Calculated properties

1. Zr2Ti5NiSi8 (Pm, no. 6), neutral interstitial O, 32-atom supercell, referenced to the pure elements: PBEsol defect formation enthalpy ΔHf -2.32 eV
2. Ba2MgB2O6 (R-3m, no. 166), Si substitutional on B, 25% Si-doped: PBEsol cell parameter a 5.437 Å, cell length c 16.09 Å, avg. dopant–NN distance (3 neighbors) 1.618 Å, ΔV_atom/V_atom 2.428 %
3. Pd3In (Pm-3m, no. 221), Ge substitutional on In, 1 of 8 replaced: PBEsol electronic DOS in a window of about ±0.4 eV centered on the Fermi energy 0.739 states/eV per atom
4. TiIrZn2 (F-43m, no. 216): r2SCAN+SOC electronic DOS in a window of about ±0.4 eV centered on the Fermi energy 0.621 states/eV per atom
5. Fe2Pt3Ni (P4/mmm): PBEsol cell parameter a 2.679 Å, cell length c 11.04 Å, density ρ 15.83 g/cc, mean nearest-neighbor separation 2.637 Å, shortest interatomic distance 2.630 Å
6. Mg3Ir2RhIn3 (P-62m, no. 189), (10-10) facet, 6.6-Å-thick slab: PBEsol electronic DOS in a window of about ±0.2 eV centered on the Fermi energy 0.453 states/eV per atom
7. MgNb2S4 (Pnnm): HSE06 theoretical minimum vertical band gap 1.468 eV
8. ScNiAlN (P4/nmm): PBEsol+DMFT largest screened d-shell local moment in the paramagnetic phase 0.065 Bohr magnetons, maximum short-time (τ = 0) d-shell moment 0.945 Bohr magnetons, ratio of the quasiparticle effective mass to the band mass 1.183